We ran vdW-DF3-opt2 on a (001)-oriented surface of GeSc$_2$ in No. 129 (thickness t = 7.4 Å) and found that its WF is 3.53 eV.
When Pt$_4$Si$_4$Zr$_3$ in No. 12 is calculated with WC, the density of electronic states g(E) within roughly 0.4 eV on either side of the Fermi level is 0.349 states/eV per atom.
We ran DFT-PBEsol on neutral Cu on the Pd site in Au$_6$CuPd in No. 123 (32-atom host supercell) and found that its density of electronic states g(E) within roughly 0.4 eV on either side of the Fermi level is 0.314 states/eV per atom.
When a (100)-oriented surface of N$_2$NbTa in No. 44 (thickness t = 4.3 Å) is calculated with DFT-PBEsol, the nearest-neighbor distance averaged over all atoms is 2.073 angstrom, the film thickness t from the outermost nuclear positions is 2.873 angstrom and the minimum interatomic distance is 2.042 angstrom.
When an Au-for-Rh substitution (next to 5 Rh and 7 Ru) in Rh$_7$Ru$_5$ in No. 10 (substituted fraction x = 1/14) is calculated with DFT-PBEsol, the energy of substitution is 0.88 eV.
We ran N12 on Sr3AsP in P3m1 and found that its calculated E$_g$ is 0.56 eV.
When an In-for-Zn substitution (site 2 of 3) in AlSn$_3$Sr$_2$Zn$_4$ in No. 21 (substituted fraction x = 1/12) is calculated with vdW-DF, the density of electronic states g(E) within roughly 0.4 eV on either side of the Fermi level is 0.246 states/eV per atom.
When a neutral Mo vacancy in Mo3Co2N in P4132 (24-atom cell, from the pure elements) is calculated with PET-OMat-S (machine-learned potential), the ΔE$_f$ is 2.02 eV.
When the (100) surface of Cd2SnSiP4 in I-4 (14.4 Å film) is calculated with HISS, the IP is 5.55 eV.
When a (0001)-oriented surface of Al$_4$Cu$_2$Fe in No. 166 (thickness t = 19.7 Å) is calculated with WC (remark: doubtful: it includes the strain energy of another functional's geometry), the surface energy σ is 1.58 J m-2.
When the (100) surface of Ti2Mo6Al in C2/m (12.1 Å film) is calculated with EAM (force field), the surface energy σ is 2.66 J m-2.
When a (001)-oriented slab of BiBrMnSe$_2$ (about 13 Å thick, with indium in place of the outermost bismuth) is calculated with DFT-r2SCAN, the density of electronic states g(E) within roughly 0.2 eV on either side of the Fermi level is 0.206 states/eV per atom, the spin polarization P close to the Fermi level is 94.68 % and the maximum spin magnetic moment on a single atom is 4.362 Bohr magnetons.
When a (010)-oriented surface of Ag$_2$F$_8$GaNi in No. 65 (thickness t = 11.1 Å) is calculated with DFT-HSE06, the maximum spin magnetic moment on a single atom is 1.704 Bohr magnetons.
We ran AM05 on a P-for-O substitution (site 5 of 5) in In$_2$O$_5$Zn$_2$ in No. 160 (substituted fraction x = 1/20) and found that its total spin magnetic moment of the cell is 0.951 Bohr magnetons and its maximum spin magnetic moment on a single atom is 0.473 Bohr magnetons.
We ran DFT (LDA) on CaO$_8$SrW$_2$ in No. 3 and found that its direction-averaged hole mass m$_h$ (harmonic mean) is 1.934 m0 and its ΔE$_{mix}$ vs. P2/c SrWO$_4$ and P2/c CaWO$_4$ is 9.430 meV/atom.
We ran DFT-HSE06 on a (010)-oriented surface of PbS$_2$Sn in No. 59 (thickness t = 8.8 Å) (remark: doubtful: it includes the strain energy of another functional's geometry) and found that its surface energy σ is 0.20 J m-2.
When GeN$_8$Si$_5$ in No. 82 is calculated with GW (G₀W₀@r2SCAN), the calculated widest DOS gap near the Fermi level E$_F$ is 5.459 eV and the calculated highest occupied to lowest unoccupied eigenvalue gap is 5.459 eV.
We ran DFT-r2SCAN on a Sn-for-As substitution (next to 4 In) in As$_3$GaIn$_6$P$_4$ in No. 8 (substituted fraction x = 1/9) and found that its cell length a is 7.268 angstrom, its b-axis length is 4.196 angstrom, its lattice constant c is 24.34 angstrom, its average distance from the impurity site to the 4 nearest atoms is 2.737 angstrom and its ΔV$_{atom}$/V$_{atom}$ is 1.075 %.
When Al$_5$Co$_2$Ni$_2$Ru in No. 99 is calculated with DFT-HSE06, the density of electronic states g(E) within roughly 0.2 eV on either side of the Fermi level is 0.279 states/eV per atom, the spin polarization P close to the Fermi level is -8.88 % and the maximum spin magnetic moment on a single atom is 1.250 Bohr magnetons.
When neutral interstitial Fe in FeMn$_2$S$_4$ in No. 8 (28-atom host supercell) is calculated with DFT-PBEsol, the maximum change in position of a host atom is 1.944 angstrom.
When LaGa2Ge2 in P-3m1 is calculated with DFT-r2SCAN, the cell volume per atom is 22.8 Å³ per atom.
When a (11$\bar{2}$0)-oriented surface of Co$_5$CuNi in No. 160 (thickness t = 3.7 Å) is calculated with DFT-r2SCAN, the surface energy σ is 2.46 J m-2.
We ran HISS on a (110)-oriented surface of Ba$_2$LiO$_6$Ru in No. 225 (thickness t = 11.3 Å) and found that its maximum spin magnetic moment on a single atom is 0.557 Bohr magnetons.
When AuBO$_2$ in No. 15 is calculated with PBEsol+D3(BJ) (remark: doubtful: it includes the strain energy of another functional's geometry), the ΔH$_f$ is -1.26 eV/atom.